Q: What does PBEsol give for the (0 0 1) surface of MoSi2-type AlAu$_2$ (8.8 Å film)?
A: The mean NN distance is 2.715 Å, the vertical distance between the film's topmost and bottommost nuclei is 7.167 Å and the shortest interatomic distance d$_{min}$ is 2.675 Å.

Task: estimate the PBEsol result for a nanosheet of AlB$_2$N$_3$.
Answer: mean NN distance 1.516 Å, thickness between the outermost atoms 0.000 Å, a 4.686 Å, average distance from B to its 3 nearest neighbors 1.462 Å and average distance from Al to its 3 nearest neighbors 1.789 Å

Task: estimate the PBE result for the (1 0 0) surface of Zn$_2$MgS$_2$Se (I$\bar{4}$m2) (8.0 Å film).
Answer: mean NN distance 2.354 Å, vertical distance between the film's topmost and bottommost nuclei 6.323 Å and shortest interatomic distance d$_{min}$ 2.297 Å

Q: What does PBEsol give for the (11-20) surface of O3-NaCoO2 (R-3m) (4.3 Å film)?
A: The mean NN distance is 1.954 Å, the vertical distance between the film's topmost and bottommost nuclei is 3.544 Å and the shortest interatomic distance d$_{min}$ is 1.787 Å.

Task: estimate the PBEsol result for the (1 0 0) surface of D023 Al$_3$Zr (I4/mmm) (4.0 Å film).
Answer: mean NN distance 2.730 Å, vertical distance between the film's topmost and bottommost nuclei 2.943 Å and shortest interatomic distance d$_{min}$ 2.607 Å

Q: What does PBEsol give for the (0 0 1) surface of anticotunnite Na$_2$S (8.3 Å film)?
A: The mean NN distance is 2.683 Å, the vertical distance between the film's topmost and bottommost nuclei is 6.663 Å and the shortest interatomic distance d$_{min}$ is 2.642 Å.

Q: What does PBEsol give for the (0 0 1) surface of Ta$_3$Ge$_2$Si$_4$ (C222) (13.2 Å film)?
A: The mean NN distance is 2.560 Å, the vertical distance between the film's topmost and bottommost nuclei is 11.32 Å and the shortest interatomic distance d$_{min}$ is 2.535 Å.

Task: estimate the PBE result for the (1 0 0) surface of Au$_5$Pt (C2/m) (14.2 Å film).
Answer: mean NN distance 2.883 Å, vertical distance between the film's topmost and bottommost nuclei 11.86 Å and shortest interatomic distance d$_{min}$ 2.875 Å